DFT-HSE06 run on CaO4Cl2, neutral chlorine monovacancy in a sheet, relative to the pure elements, supercell of 28 atoms (remark: doubtful: it includes the strain energy of another functional's geometry) finished: defect formation enthalpy ΔHf = 0.71 eV
r²SCAN+D3(BJ)-ATM run on PdCs2I2Br4 (I4/mmm), neutral iodine-on-palladium antisite, relative to the pure elements, supercell of 36 atoms (remark: doubtful: it includes the strain energy of another functional's geometry) finished: defect formation enthalpy ΔHf = 1.83 eV
BEEF-vdW run on LuNi4Cd (F-43m), neutral Ni-on-Cd antisite, 24-atom cell, from the pure elements (remark: doubtful: it includes the strain energy of another functional's geometry) finished: defect formation enthalpy ΔHf = 0.33 eV
r²SCAN+D3(BJ) run on Sn4ZrSe10 (P-3m1), neutral selenium monovacancy (site 4 of 5), relative to the pure elements, supercell of 45 atoms finished: defect formation enthalpy ΔHf = 1.50 eV
DFT-PBEsol run on Al6Cu2RuW (Amm2), neutral ruthenium-on-aluminum antisite (site 1 of 6), relative to the pure elements, supercell of 30 atoms finished: defect formation enthalpy ΔHf = 0.38 eV
DFT (LDA) run on ZrTi3C2S2 (P3m1), neutral C vacancy (next to 6 Ti), 32-atom cell, from the pure elements (remark: doubtful: it includes the strain energy of another functional's geometry) finished: defect formation enthalpy ΔHf = 2.85 eV
DFT-PBEsol run on Tl2ThLi2S4 (C2/m), neutral lithium-on-thorium antisite, relative to the pure elements, supercell of 36 atoms (remark: doubtful) finished: defect formation enthalpy ΔHf = 6.86 eV
DFT-HSE06 run on YZrAs (I4/mmm), neutral As-on-Y antisite, 30-atom cell, from the pure elements (remark: doubtful: it includes the strain energy of another functional's geometry) finished: defect formation enthalpy ΔHf = 2.59 eV
r²SCAN+SOC run on WTa4C2N3 (P3m1), neutral tungsten monovacancy, relative to the pure elements, supercell of 40 atoms finished: defect formation enthalpy ΔHf = 5.13 eV
PET-OMat-S (machine-learned potential) run on Ti8N4O (P-4m2), neutral nitrogen self-interstitial, relative to the pure elements, supercell of 26 atoms finished: defect formation enthalpy ΔHf = -3.65 eV
DFT-PBEsol run on Ni2InTe (Pbcm), neutral Te-on-In antisite, 32-atom cell, from the pure elements finished: defect formation enthalpy ΔHf = -0.32 eV
DFT (LDA) run on Sr2Zn3Ga4Si (P-4m2), neutral Ga vacancy (site 1 of 3), 30-atom cell, from the pure elements (remark: doubtful: it includes the strain energy of another functional's geometry) finished: defect formation enthalpy ΔHf = 1.53 eV
PET-OMAD-S (machine-learned potential) run on AlWNbTi (F-43m), neutral tungsten-on-titanium antisite, relative to the pure elements, supercell of 32 atoms finished: defect formation enthalpy ΔHf = 0.99 eV
r²SCAN+D3(BJ)-ATM run on AgBrCl, neutral bromine-on-chlorine antisite in a sheet, relative to the pure elements, supercell of 36 atoms (remark: doubtful: it includes the strain energy of another functional's geometry) finished: defect formation enthalpy ΔHf = 0.08 eV
MACE-MPA-0 (machine-learned potential) run on bismuth selenobromide, neutral bismuth-on-bromine antisite in a sheet, relative to the pure elements, supercell of 36 atoms finished: defect formation enthalpy ΔHf = 1.89 eV
BLYP run on Sc2ZnAl3 (Pmm2), neutral Sc vacancy (next to 10 Al, 2 Sc and 2 Zn), 36-atom cell, from the pure elements (remark: doubtful: it includes the strain energy of another functional's geometry) finished: defect formation enthalpy ΔHf = 1.92 eV